Formula, Space group, System, Theory, Remark, Result
an adlayer of Me-amd on Al-terminated θ-CuAl2(001), -, "1.83 nm² cell, Me-amd: N,N'-dimethylacetamidinate", optB88-vdW//rev-vdW-DF2, not checked against measurements, "integral formation energy per adsorbate at 0.5 nm⁻² coverage, vs. CH4(g), NH3(g) and H2(g) 2.18 eV; integral formation energy per adsorbate at 1.1 nm⁻² coverage, vs. CH4(g), NH3(g) and H2(g) 2.17 eV; integral formation energy per adsorbate at 1.6 nm⁻² coverage, vs. CH4(g), NH3(g) and H2(g) 2.20 eV; integral formation energy per adsorbate at 2.2 nm⁻² coverage, vs. CH4(g), NH3(g) and H2(g) 2.27 eV; integral formation energy per adsorbate at 2.7 nm⁻² coverage, vs. CH4(g), NH3(g) and H2(g) 2.33 eV; integral formation energy per adsorbate at 3.3 nm⁻² coverage, vs. CH4(g), NH3(g) and H2(g) 2.56 eV"
InGaZnO4 in the amorphous phase, -, "In atom (bonded to 5 O; 2.71 Å from the defect) at an O vacancy holding two H (charge +2; as one H on metal and a hydroxyl; the missing O was bonded to 2 In, 1 Ga and 1 Zn; nearest metals Ga at 2.0 Å, In at 2.2 Å, Zn at 2.5 Å, In at 2.5 Å and Zn at 3.2 Å)", r²SCAN, "such values missed their lab check, which had only other elements; a learned potential made the glass", ¹¹⁵In NQCC (C_Q) 307 MHz; electric-field-gradient (EFG) asymmetry η 0.47
"CoCp(CO)2 adsorbed on hydroxylated rutile SnO2(110), with 4.7 terminal OH and 4.7 bridging OH per nm²", -, "coverage 0.78 per nm², intact", r2SCAN+rVV10, "the gap nearly closes, so it's sensitive to the cell and method", "q_ads (Bader, net) 0.03 e; vacuum level shift upon adsorption -0.35 eV"
HfO2, Pca21, Pd on Hf's site, DD-RSH-CAM, -, "nearest-neighbour Pd–O distance, charge state +2 1.90 Å; distance of the Pd atom from the lattice site, charge +2 0.51 Å; nearest-neighbour Pd–O distance, charge state +1 1.93 Å; distance of the Pd atom from the lattice site, charge +1 0.39 Å; nearest-neighbour Pd–O distance, charge state 0 1.94 Å; distance of the Pd atom from the lattice site, charge 0 0.33 Å"
"P42/nmc-phase Hf0.5Zr0.5O2 whose cation sites are 6.25% Sm and whose O sites are 1.56% vacant, the vacancies compensating the dopant", -, "stress-free, one quasi-random Hf15Zr15Sm2O63 cell", r2SCAN+rVV10, "not checked against measurements; the tetragonal cell is distorted, and is tetragonal only on average", "pseudocubic lattice parameter, shortest axis 5.106 Å; intermediate axis length of the pseudocubic unit cell 5.106 Å; longest cell edge in the pseudocubic setting 5.180 Å"
reaction AlH2(Me-amd)* → AlH(Me-amd)* + H* on Al/Ir-terminated IrAl(110), -, "Me-amd: N,N'-dimethylacetamidinate", harmonic transition-state theory on r2SCAN+rVV10//rev-vdW-DF2, the same calculation in rev-vdW-DF2 missed its lab check on barriers, log10 of the reactive sticking coefficient at 300 °C 0.0
cubic aluminum monophosphide, -, "B_Al, neutral, 1e20 defects/cm³", r2SCAN + T-matrix and Boltzmann transport, this method missed its lab check, lattice thermal conductivity at room temperature with defect scattering from the mass difference only 90.8 W/m-K; lattice thermal conductivity κ_L at room temperature including only the force-constant perturbation of the defect 74.9 W/m-K
unmodified copper (100), -, "ordered monolayer of the carboxylic acid C19H38O2 (R-COOH → RCOO* + ½ H2, R = octadecyl), 5.26 molecules per nm², 2 per cell", optB88-vdW on rev-vdW-DF2 geometries, not checked against measurements, monolayer formation energy per molecule from the uncoated substrate and the vapor (negative values favorable) -3.19 eV
wurtzite-type GaN with lithium substituted on 4.17% and niobium on 4.17% of the cation sites, -, "stress-free, one quasi-random Ga44Li2Nb2N48 cell", GGA-PBEsol, the same calculation in HSE06 missed its lab check, computed band-gap energy (counting any defect levels) 1.70 eV
rhodium aluminide (RhAl), Pm-3m, "random substitution of rhodium by aluminum, 2.8 per 100 lattice sites, or 6% of the Rh sites, atoms at rest, averaged over directions", r2SCAN + Kubo-Greenwood on PBEsol geometries, "not checked against measurements; over 15% unsure, as the sampled cells differ", residual resistivity ρ_0 51.6 uOhm cm; ρ_res/c (c = defect concentration) 18 μΩ cm per % of sites
La4CoCd, F-43m, r2SCAN structure, HSE06 + Boltzmann transport with a constant mean free path, the same calculation in r2SCAN missed its lab check, apparent Hall density at T = 295 K based on the magnitude of the average R_H 0.552 ×10²² cm⁻³; Hall mobility per nm of mean free path at 295 K 2.57 cm2/V·s
gaseous RuHCl2⁺, -, "triplet, cation of: dichlorohydridoruthenium", ωB97X-D3(BJ), -, Hirshfeld charge of the ruthenium atom 0.76 e; Hirshfeld charge of the hydrogen atom 0.04 e; Hirshfeld net atomic charge on each chlorine 0.10 e; net Hirshfeld spin population at the Ru site 1.50; net Hirshfeld spin population at the H site -0.02; Hirshfeld spin population on each Cl atom 0.26
beta-carborundum, -, "Pt_C, charge +2, no free-carrier scattering, 1e20 defects/cm³", PBEsol (partly with r2SCAN force constants) + T-matrix and Boltzmann transport, "the same calculation in r2SCAN missed its lab check on dopants that give free carriers; from a small supercell, whose images affect the defect strongly", mode-averaged phonon scattering rate at 2 THz due solely to defect-induced mass disorder 5.7 ns⁻¹; mode-averaged phonon scattering rate at 3 THz due solely to defect-induced mass disorder 96 ns⁻¹; mode-averaged phonon scattering rate at 4 THz due solely to defect-induced mass disorder 820 ns⁻¹; mode-averaged phonon scattering rate at 6 THz due solely to defect-induced mass disorder 110 ns⁻¹; mode-averaged phonon scattering rate at 8 THz due solely to defect-induced mass disorder 65 ns⁻¹; mode-averaged phonon scattering rate at 12 THz due solely to defect-induced mass disorder 95 ns⁻¹
gaseous ZrF4, -, name: zirconium tetrafluoride, CCSD(T)//ωB97X-D3(BJ), not checked against measurements, adiabatic ionization energy 14.13 eV; adiabatic electron affinity (AEA) 0.55 eV; E(neutral) − E(anion) at the anion's equilibrium geometry 1.84 eV
the reaction PtCl(CO)* → PtCl* + CO* on Si-terminated PtSi(011) (axes b < a < c), -, -, RPBE//rev-vdW-DF2, -, "E_TS − E_IS, with the adsorbed reactant as initial state 1.32 eV"
polar orthorhombic (Pca21) HfO2 with Mo on 12.5% of the cation sites and compensating vacancies on 6.25% of the cation sites, -, "stress-free, one quasi-random Hf26Mo4O64 cell, single domain, axis 1 the long one and 3 along the polarization as counted from fluorite", HSE, not checked against measurements; functionals disagree widely, e33 -1.05 C m⁻²
the reaction RuO4(g) + 4 CH3CH2OH(g) → Ru(s) + 4 CH3CHO(g) + 4 H2O(g), -, -, rev-vdW-DF2, "this method missed its lab check, putting depositions too far uphill", "electronic energy of reaction -2.88 eV; ΔG_rxn (200 °C, each gas at 1 bar) -5.55 eV; ΔG_rxn (300 °C, each gas at 1 bar) -6.04 eV; ΔG_rxn (400 °C, each gas at 1 bar) -6.53 eV"
otherwise H-covered Si(111), -, "reaction Si2H6(g) → Si2H5* + H* (dissociative adsorption) at two neighbouring top atoms (bare Si and bare Si), 1.15 nm² cell", transition-state theory on rev-vdW-DF2//r2SCAN+rVV10, r2SCAN+rVV10 missed its lab check on barriers; the saddle may be that of another motion, log10 of the reaction rate per free site in s⁻¹ from the gas at 1 Torr and 600 °C 4.2; log10 of the reaction rate per free site in s⁻¹ from the gas at 1 Torr and 800 °C 3.8; log10 of the reaction rate per free site in s⁻¹ from the gas at 1 Torr and 1000 °C 3.6; log10(k/s⁻¹) from the adsorbed state at 400 °C 11.5; log10(k/s⁻¹) from the adsorbed state at 600 °C 11.5; log10(k/s⁻¹) from the adsorbed state at 800 °C 11.6
gaseous TaO(OEt)3, -, -, PBE0-D3(BJ), -, "shortest Ta-O distance, centre to ligand 1.726 Å; longest Ta-O bond length, centre to ligand 1.887 Å; intrinsic atomic orbital (IAO) charge of the central Ta atom 1.75 e; QTAIM charge on the central Ta 2.85 e"
4L-WSe2 with the stacking sequence AbA-CaC-AbA-BaB, -, "sites lettered from the bottom, anions in capitals", r2SCAN+rVV10, -, cell parameter a (kept at the isolated-layer value) 3.303 Å
a-Si3N4 with an areal density of 4.3 per nm² for NH2 and 4.3 per nm² for NH, -, "reaction Ru(dmbd)(CO)3 → Ru(dmbd)(CO)2* + CO (Ru(dmbd)(CO)3 = tricarbonyl(2,3-dimethylbutadiene)ruthenium), 1.16 nm² cell", r2SCAN+rVV10, not checked against measurements; its edge-sharing tetrahedra may be unusually reactive; one patch of a glass that a learned potential made; the slab has a lower form, "ΔE, separated reactants → adsorbed products 0.04 eV; overall reaction energy, separated reactants to separated products 0.20 eV; by-product desorption energy 0.16 eV"
AlMgSi, Pnma, -, PBEsol + Boltzmann transport, the same calculation in r2SCAN missed its lab check, a-axis phonon-limited resistivity at 373 K 37.2 uOhm cm; ρ_ph along the b axis at 373 K 9.65 uOhm cm; phonon-limited electrical resistivity along c at 373 K 12.9 uOhm cm; directionally averaged electron-phonon resistivity at 373 K 14.4 uOhm cm
In-doped wurtzite AlN with In on 33.3% of cation sites, -, "stress-free, one quasi-random Al32In16N48 cell", GGA-PBEsol, -, c-axis longitudinal speed of sound under open-circuit conditions 8.24 km s⁻¹
HF on the (101) surface of α-cristobalite SiO2 carrying 4.9 NH2 groups per nm², -, "coverage 0.61 per nm², intact", r2SCAN+rVV10, "not checked against measurements; the surface is metastable, as it has a lower form", adsorption energy E_ads (negative = exothermic) -0.74 eV
baddeleyite (zirconium(IV) oxide), -, "Zr_i, charge +1, spin 1/2, about C1 symmetry, nucleus: Zr with 7 O at 2.05 to 2.28 Å, 5.32 Å from the atom with the most spin", DD-PBE0 on HSE06 geometries, "hardly checked against measurements for such a metal; much of the isotropic part may be the PAW potential's error; the isotropic part is numerically unsure by about 3 MHz; the orbital term is left out, and may be large; the isotropic part lacks core polarization", ⁹¹Zr Fermi contact term A_iso -6.48 MHz
"aqueous conversion of [TaO(C6H4O2)(OH)2(H2O)]⁻ (distorted octahedral, singlet, ligand bound by 2 phenolic O) to [TaO(C6H4O2)(OH)2]⁻ (square pyramidal, singlet, ligand bound by 2 phenolic O)", -, "balanced by liquid water; ligand, in any protonation state: catecholate", LC-ωPBE-D3(BJ)/SMD//B3LYP-D4 with no outer waters, not checked against measurements, standard free energy change ΔG° at 25 °C 4.7 kJ/mol
gas-phase reaction CH3NHCN → CH2NCN + H2, -, -, ωB97M-V//PBE0-D3(BJ), this method missed its lab check on main-group barriers, enthalpy barrier at 298 K for one step 397.3 kJ/mol
ordered Hf0.5Zr0.5O2, Pc, "Si_Hf-Si_Hf associate, polar orthorhombic phase, Hf and Zr in alternate (001) planes, charge 0", r²SCAN, such values missed their lab check, "O 1s binding energy shift from the defect-free crystal in the initial-state approximation, for one atom 2.7 Å from the defect centre (highest value of 3 site types at this distance) 0.33 eV; ΔE_B(O 1s) w.r.t. perfect bulk (initial-state approx., 1 atom, 2.9 Å from defect center) -0.16 eV; ΔE_B(O 1s) w.r.t. perfect bulk (initial-state approx., 1 atom, 3.2 Å from defect center) 0.09 eV; ΔE_B(O 1s) w.r.t. perfect bulk (initial-state approx., 1 atom, 3.5 Å from defect center) -0.01 eV; ΔE_B(O 1s) w.r.t. perfect bulk (initial-state approx., 1 atom, 3.6 Å from defect center) 0.18 eV; initial-state O 1s core-level binding-energy shift relative to the perfect crystal (single atom 3.7 Å from the defect center, lower value of the 2 inequivalent sites at that distance) -0.76 eV"
CH3C(O)CC(CH3)O* → CH3CCC(CH3)O* + O* on the Al-terminated RuAl(100) surface, -, -, harmonic transition-state theory on rev-vdW-DF2, this method missed its lab check on barriers, log10(k_f/s⁻¹) at 200 °C 1.5; log10(k_f/s⁻¹) at 300 °C 3.4; log10(k_f/s⁻¹) at 400 °C 4.8; log10 of the backward rate constant in site⁻¹ s⁻¹ at 300 °C and unit coverages 5.6
bare wurtzite ZnO(10-10) surface, -, "surface O atom (bonded to 2 Zn, and to Hf of the adsorbate; 0.3 Å above the adsorbate-free surface's top heavy atom) beside the adsorbed product of the step Hf(NMe2)4 → Hf(NMe2)3* + NMe2*, coverage 0.75 per nm²", r2SCAN ΔSCF on r2SCAN+rVV10 geometries, "its lab check passed, but had no case like this; the product may have lower forms", binding energy E_b of the oxygen 1s level with respect to the vacuum level of the surface without adsorbates (calibrated to one measured line) 535.64 eV; ΔBE(O 1s) vs. the substrate peak 0.17 eV; ΔBE_initial(O 1s) vs. substrate peak 0.27 eV; final-state contribution to the O 1s core-level shift relative to the substrate peak -0.10 eV
non-crystalline In–Ga–Zn oxide with [In]:[Ga]:[Zn] = 1:1:2, -, "O atom (neighbours Zn at 1.91 Å (which has 4 O), Zn at 1.93 Å (4 O), In at 2.09 Å (6 O)), defect-free, quenched sample 3, 1 eV broadening, energy scale calibrated to ZnO's measured peak", LAK with a full core hole on r2SCAN geometries, not checked against measurements; a learned potential made the glass, cross section at the 1st of 2 maxima in the O K-edge NEXAFS spectrum 1.05 Mb; absolute height of the 2nd of 2 peaks in the oxygen K-edge absorption spectrum 0.69 Mb
gaseous CoCl2(OH)⁻, -, anion of: dichloro(hydroxo)cobalt, ωB97M-V//ωB97X-D3(BJ), -, 2S+1 (ground state) 4